Simulation summary

[binary-encounter-Bethe (BEB) theory on G0W0 levels//ωB97X-D3(BJ)] gaseous SiH2(OH)2, name: dihydroxysilane (remark: not checked against measurements): total EI cross section (200 eV) = 6.09 Å², total EI cross section (500 eV) = 3.68 Å², total EI cross section (1000 eV) = 2.26 Å²
[binary-encounter-Bethe (BEB) theory on G0W0 levels//ωB97X-D3(BJ)] gaseous CF3CHFCHF2, name: 1,1,1,2,3,3-hexafluoropropane (remark: not checked against measurements): total EI cross section (200 eV) = 11.1 Å², total EI cross section (500 eV) = 7.37 Å², total EI cross section (1000 eV) = 4.70 Å²
[binary-encounter-Bethe (BEB) theory on G0W0 levels//ωB97X-D3(BJ)] gaseous BO2, name: boron dioxide (remark: not checked against measurements): total EI cross section (200 eV) = 3.82 Å², total EI cross section (500 eV) = 2.41 Å², total EI cross section (1000 eV) = 1.51 Å²
[binary-encounter-Bethe (BEB) theory on G0W0 levels//ωB97X-D3(BJ)] gaseous SnHCl3, name: trichlorohydridotin (remark: not checked against measurements): total EI cross section (200 eV) = 10.0 Å², total EI cross section (500 eV) = 5.64 Å², total EI cross section (1000 eV) = 3.36 Å²
[binary-encounter-Bethe (BEB) theory on G0W0 levels//ωB97X-D3(BJ)] gaseous MnF4, name: manganese tetrafluoride (remark: not checked against measurements): total EI cross section (200 eV) = 7.45 Å², total EI cross section (500 eV) = 5.10 Å², total EI cross section (1000 eV) = 3.30 Å²